DFT results

Ca8N4Se (space group F-43m) | r2SCAN | principal component of the electric field gradient at the nitrogen site -0.75 ×10²¹ V/m² | η_Q(N) 0.00 | magnitude of the N quadrupole coupling constant 0.370 MHz | highest nuclear quadrupole resonance frequency of nitrogen 0.278 MHz | principal component of the electric field gradient at the selenium site 0.00 ×10²¹ V/m²
CuF6Pt (space group P-1) | r2SCAN shifted to the HSE06 gap | static refractive index n(0) 1.80 | ε_∞ 3.23 | index of refraction n for 589 nm light 1.84 | Δn (long-wavelength limit) 0.050 | birefringence at a wavelength of 589 nm 0.059 | V_d 22